Computed values

1. Chevrel phase LiMo₆Se₈ (R-3, #148): r2SCAN stiffness coefficient c11 50.5 GPa, stiffness coefficient c12 37.5 GPa, stiffness coefficient c13 34.2 GPa, stiffness coefficient c33 113 GPa, stiffness coefficient c44 23.7 GPa, stiffness coefficient c14 9.8 GPa